InAgTeSe(011) (space group No. 24) was studied in r2SCAN+rVV10 (remark: perhaps lowered by a distortion), where its surface energy σ equals 0.40 J/m2.

chalcopyrite SnMgAs2(103) was studied in DFT (r2SCAN), where its surface energy σ equals 0.73 J/m2.

Mo8BrF47(111) (space group No. 107) was studied in r2SCAN+rVV10, where its surface energy σ equals 0.04 J/m2.

Within r2SCAN+rVV10, the (101) surface of Sc3HgS (space group Pnma) is found to have a surface energy σ of 1.35 J/m2.

Within DFT (r2SCAN), the (10-10) surface of Zn17W18MoN36 (space group P-3m1) (remark: perhaps lowered by a distortion) is found to have a surface energy σ of 2.16 J/m2.

WNa3N3(010) (space group No. 9) was studied in DFT (r2SCAN), where its surface energy σ equals 0.69 J/m2.

SnZn4Hg4Mg7S16(100) (space group No. 82) was studied in DFT (r2SCAN), where its surface energy σ equals 0.42 J/m2.

The (100) surface of LaNi2ZnAl4 (space group Immm) (no spin) was studied in DFT (r2SCAN), where its surface energy σ equals 1.61 J/m2.

Within DFT (r2SCAN), the (001) surface of CaSc2O4 (space group Cmcm) is found to have a surface energy σ of 1.33 J/m2.

Within DFT (r2SCAN), the (021) surface of Zr5Si4 (space group Pnma) is found to have a surface energy σ of 1.94 J/m2.

Zr2N(211) (space group No. 136) was studied in DFT (PBEsol), where its surface energy σ equals 2.28 J/m2.

monazite-type CaSO4(010) (space group No. 14) was studied in DFT (r2SCAN), where its surface energy σ equals 0.37 J/m2.

CuAl2-type NiTa2(332) (space group No. 140) (ISPIN = 1) was studied in DFT (r2SCAN), where its surface energy σ equals 2.86 J/m2.

Zr3MgN(001) (space group No. 63) was studied in DFT (r2SCAN), where its surface energy σ equals 1.59 J/m2.

Within DFT (r2SCAN), In16BeCd7Br32(110) (space group No. 12) (remark: perhaps lowered by a distortion) is found to have a surface energy σ of 0.07 J/m2.

Within r2SCAN+U, Nb8Co8PbSr15O48(100) (space group No. 216) (ISPIN = 1) is found to have a surface energy σ of 1.34 J/m2.

Within DFT (r2SCAN), GeVO5P(110) (space group No. 33) is found to have a surface energy σ of 0.40 J/m2.

The (001) surface of MnCo5Ga2 (space group P4/mmm) was studied in DFT (r2SCAN), where its surface energy σ equals 2.23 J/m2.

Within DFT (r2SCAN), half-Heusler PbAuHo(110) is found to have a surface energy σ of 1.18 J/m2.

CoTiGe(10-11) (space group No. 189) was studied in DFT (r2SCAN), where its surface energy σ equals 2.08 J/m2.

pyrochlore Hf2La2O7(331) (space group No. 227) was studied in DFT (r2SCAN) (remark: may be polar), where its surface energy σ equals 1.42 J/m2.

B16BiAs8P7(001) (space group No. 82) was studied in DFT (r2SCAN) (remark: may be polar), where its surface energy σ equals 1.45 J/m2.

Within DFT (r2SCAN), PtGe2Si21O48(010) (space group No. 5) (remark: may be polar) is found to have a surface energy σ of 1.79 J/m2.

The (20-3) surface of Sc5O7 (space group C2/m) was studied in r2SCAN+rVV10, where its surface energy σ equals 1.30 J/m2.

Within DFT (r2SCAN), Al6Mg4O12Te(110) (space group No. 217) (remark: may be polar) is found to have a surface energy σ of 1.76 J/m2.

Within DFT (r2SCAN), MgSbF5(100) (space group No. 62) is found to have a surface energy σ of 0.24 J/m2.

Within DFT (r2SCAN), Zn2Au5Ag5(311) (space group No. 12) is found to have a surface energy σ of 0.90 J/m2.

Within DFT (r2SCAN), Ru3Mn(10-10) (space group No. 194) is found to have a surface energy σ of 2.69 J/m2.

Rh4Ce3Si4(114) (space group No. 71) was studied in DFT (r2SCAN), where its surface energy σ equals 1.35 J/m2.

Within DFT (r2SCAN), the (101) surface of Ti2BN (space group Cmcm) is found to have a surface energy σ of 2.15 J/m2.

V2Ba3O7(001) (space group No. 139) was studied in DFT (r2SCAN), where its surface energy σ equals 0.37 J/m2.

Within r2SCAN+rVV10, Sn4In8Cd3FeAs16(103) (space group No. 119) is found to have a surface energy σ of 0.78 J/m2.